Formula & System & Method & Remark & Result \\
\hline
Si(100)-(2×1), with one F on each dimer atom & Cl atom (bonded to Mo; one of 2 alike) of intact adsorbed MoO2Cl2, coverage 0.85 per nm² & r²SCAN ΔSCF on r²SCAN+rVV10 geometries & not checked against measurements; a bond of the surface opens & ΔBE_initial(Cl 2p3/2) vs. Cl bonded to Mo in MoO2Cl2(g) 0.10 eV \\
a Si dangling bond (backed by three O) near the interface of SiO2 on Si0.75Ge0.25(001) strained to Si & 3.6 Å into the amorphous SiO2 from interface 2, total charge 0, reaction: Si• + HCl → Si-Cl + H & r²SCAN+rVV10 & one path at one site in one model; the released atom ends up bonded, not free; an end point may not be fully relaxed; the path dips below its start; not checked against measurements & EFS − EIS -1.37 eV \\
wurtzite-structure AlN with an overall cation-site La fraction of 16.7% and the dopants filling adjacent cation layers along c in turn & Al40La8N48 supercell, zero stress & r²SCAN+rVV10 & - & density (ρ) 4.165 g/cm^3; effective polar phonon wavenumber perpendicular to c 506 1/cm; effective polar optical phonon frequency parallel to the c axis 496 1/cm \\
free pair of neutral beryllium and platinum atoms & state: lowest found, energy reference: free atoms & scalar-relativistic LDA & not checked against measurements; lacks spin-orbit coupling, which matters here & two-body interaction energy at 1.3 Å separation 3.438 eV; two-body interaction energy at 1.4 Å separation -0.209 eV; two-body interaction energy at 1.5 Å separation -2.454 eV; two-body interaction energy at 1.6 Å separation -3.768 eV \\
a-In–Ga–Zn–O with cation ratio In:Ga:Zn = 1:3:2 & O atom (bonded to 1 In and 3 Zn at 1.93 to 2.14 Å), melt-quench model no. 3, without defects & LAK on r²SCAN geometries & such values missed their lab check; a learned potential made the glass & ¹⁷O NMR quadrupolar coupling parameter C_Q -2.87 MHz \\
O-Hf2 dangling bond near the amorphous-HfO2/monolayer-WSe2 heterointerface & 1.5 Å into the amorphous HfO2 from interface 1, total charge 0, reaction: O-H + H′2 → O-H′ + HH′ & RPBE & one path at one site in one model; not checked against measurements & energy of the initial state with respect to a lone neutral passivated site and a free H2 molecule 0.37 eV; energy of the activated complex (ref. charge-neutral passivated site alone and free H2) 3.88 eV; final-state energy relative to the isolated neutral passivated site and gas-phase H2 0.42 eV \\
Hf0.5Zr0.5O2:La (Pca2₁, 6.25% cation-site substitution, 1.56% of O sites vacant for charge balance) & stress-free, one Hf15Zr15La2O63 SQS, monodomain, 1 = long axis, 3 = polarization direction with fluorite as the nonpolar reference & hybrid DFT (HSE06) & not checked against measurements & piezoelectric coefficient e33 -1.36 C m⁻²; piezoelectric coefficient e31 -1.93 C m⁻²; piezoelectric coefficient e32 -1.65 C m⁻²; piezoelectric coefficient e15 -0.42 C m⁻²; piezoelectric coefficient e24 0.52 C m⁻² \\
NF3 adsorbed on hydroxylated bixbyite Y2O3(111), with 3.1 bridging OH per nm² & coverage 0.52 per nm², intact & r²SCAN+rVV10 & at best metastable, as a reacted form is lower in r2SCAN+rVV10 & shortest N_ads–Y_surf bond distance 2.95 Å; largest adsorption-induced change in F-N bond length -0.018 Å \\
sinoite (disilicon dinitride oxide) & Ti(Si), energetically preferred configuration in each charge state & DD-r²SCAN & not checked against measurements & relaxation volume at charge -1, Fermi level at the top of the valence band 13.2 Å3; relaxation volume (charge state -1, electron reservoir at the CBM) 3.1 Å3 \\
threefold-coordinated As with a dangling bond, bonded to one As, one Ga and one In, near the interface of Al2O3 on the As-terminated In0.5Ga0.5As(001) surface & 1.3 Å into the In0.5Ga0.5As from interface 1, the upper As-terminated (001) face of In0.5Ga0.5As against Al2O3, total charge 0, reaction: As• + H2O → As-OH + H & HISS & one path at one site in one model; the released atom ends up bonded, not free; an end point may not be fully relaxed; may include a change elsewhere in the stack; more than one step, with one saddle converged; not checked against measurements & reverse reaction barrier 0.98 eV \\
the Σ9 (221)[1-10] symmetric tilt grain boundary in fluorite CoSi2 & - & LAK + Landauer transport & the same calculation in r2SCAN missed its lab check on pure metals' clean boundaries & RA 2.05 fΩ m²; average electron reflection coefficient 62.3 %; area-normalized Landauer conductance 0.3038 ×10¹⁵ S/m² \\
the reaction Ru(C6H6)(chd)(g) + 1/2 Si2H6(g) → RuSi(s) + 2 C6H6(g) + 5/2 H2(g) & chd: 1,3-cyclohexadiene & RPBE//rev-vdW-DF2 & this method missed its lab check, putting depositions too far uphill & electronic energy change of the reaction, ΔE -2.60 eV; ΔrG at 200 °C, pi = 1 bar for every gas -4.63 eV; ΔrG at 300 °C, pi = 1 bar for every gas -5.00 eV; ΔrG at 400 °C, pi = 1 bar for every gas -5.36 eV \\
body-centered cubic tantalum metal & V(Ta), in the lowest-energy configuration along its migration path & RPBE & the same calculation in PBEsol missed its lab check & diagonal component of the isotropic elastic dipole tensor, P11 = P22 = P33 (positive for lattice expansion) -9.4 eV \\
germanium (Ge) & As(Ge), defect charge +1, concentration 1e20 cm⁻³, carrier-phonon scattering not included & r²SCAN + T-matrix and Boltzmann transport & this method missed its lab check on dopants that give free carriers & phonon thermal conductivity at room temperature with the defect's mass mismatch but unchanged force constants 60.4 W m-1 K-1; phonon thermal conductivity at room temperature with defect-induced force-constant changes but no mass difference 57.9 W m-1 K-1 \\
interstitial F at the coincidence interface of C54 TiSi2(001) with Si-terminated 3C-SiC(111) & a single solute atom per 0.59 nm², 3:7 in-plane cell ratio, misoriented by 10.7°, SiC strained 1.6%/1%, shortest axis taken as a and longest as c & DFT (r2SCAN) & not checked against measurements; an idealized interface, with no sites tried inside the SiC; includes a transfer of charge that parted faces wouldn't have & fracture-surface segregation energy of an interstitial solute relative to bulk TiSi2, solute on the SiC side (negative if bound) -5.49 eV \\
underdense amorphous InGaZnO4 of density 5.24 g/cm³ & O atom (bonded to 2 In, 1 Ga and 1 Zn; 3.12 Å from the defect) at interstitial H (charge +1; as a hydroxyl; nearest metals Zn at 2.6 Å, Zn at 2.6 Å, In at 2.8 Å, In at 2.9 Å and Ga at 3.2 Å) & DFT (r2SCAN) & such values missed their lab check; a learned potential made the glass & ¹⁷O NMR quadrupolar coupling parameter C_Q 2.14 MHz; asymmetry ηQ of the quadrupole coupling tensor 0.21 \\